First-principles data

With DFT (r2SCAN), we obtain for Ru3CoNiAl5 (space group P4mm) (at 4 gigapascals) a unit cell dimension a of 2.935 Å, a lattice constant c of 14.40 Å, a ρ_calc of 7.444 g/cm³, a mean nearest-neighbour distance of 2.514 Å, a shortest center-to-vertex distance in the Ru coordination polyhedron of 2.508 Å and a longest Ru–X distance (X = first-shell neighbor) of 3.024 Å.